Computed values

According to r2SCAN meta-GGA, a neutral S-on-Pt antisite (6-fold site) in Pt2AgS3 [P-3m1] (36-atom cell, from the pure elements) has an E_f of 2.30 eV. At the PET-OMAD-S (machine-learned potential) level, a neutral S-on-Re antisite (site 1 of 2) in Mo3Re2S7Te3 [Cm] (30-atom cell, from the pure elements) (remark: doubtful: it includes the strain energy of another functional's geometry) shows an E_f of 2.29 eV. At the r2SCAN+D4 level, neutral antisite Ga on the Li sublattice (site 1 of 2) in GaLi3Cs2O4 [Ibam] (40-atom supercell, referenced to the pure elements) shows an E_f of 4.14 eV. At the r2SCAN meta-GGA level, the neutral O interstitial in Mn2CrC [Cmcm] (24-atom supercell, referenced to the pure elements) shows an E_f of -0.10 eV. According to GAM, a neutral vacant Se site (site 2 of 9) in ordered PtS0.2Se1.8 [P3m1] (60-atom supercell, referenced to the pure elements) (remark: doubtful: it includes the strain energy of another functional's geometry) has an E_f of 0.57 eV. According to r2SCAN meta-GGA, a neutral vacant Ge site in FeRuCrGe [R3m] (32-atom supercell, referenced to the pure elements) (remark: doubtful) has an E_f of 3.31 eV. According to DFT (PBEsol), neutral antisite Mn on the Ga sublattice in Ga2CoMn [I4/mmm] (32-atom supercell, referenced to the pure elements) has an E_f of 0.40 eV. According to DFT (PBEsol), a neutral vacant Pt site (site 4 of 4) in Al9CuNiPt4 [P1] (45-atom supercell, referenced to the pure elements) has an E_f of 3.43 eV. At the OFR2 level, a neutral native C interstitial in Hf2CN [R3m] (28-atom supercell, referenced to the pure elements) (remark: doubtful: it includes the strain energy of another functional's geometry) shows an E_f of 1.07 eV. At the PET-OMat-S (machine-learned potential) level, the neutral B interstitial in Pd12FeTi3 [P-6m2] (48-atom supercell, referenced to the pure elements) shows an E_f of 0.26 eV. At the optB88-vdW level, a neutral vacant S site (site 5 of 5) in ordered ZrSnS3.5Se0.5 [Pm] (24-atom supercell, referenced to the pure elements) (remark: doubtful: it includes the strain energy of another functional's geometry) shows an E_f of 1.31 eV. At the DFT (PBEsol) level, neutral antisite Nb on the Pt sublattice in PtNb6Ge [Pm-3] (32-atom supercell, referenced to the pure elements) shows an E_f of 1.22 eV.